| Formula | Symmetry | System | Method | Result |
|---|---|---|---|---|
| Ga3Lu | No. 221 | - | BLYP | DOS within ~0.2 eV of E_F 0.373 states/eV per atom; ⟨v_F⟩ 7.984 10⁵ m/s |
| alpha-CsSO2F | Pnma | -3% biaxial strain in the (001) plane | PET-OMat-S (machine-learned potential) | E_strain 3.308 meV atom⁻¹; half-trace of the in-plane stress tensor (compression negative) -0.716 GPa |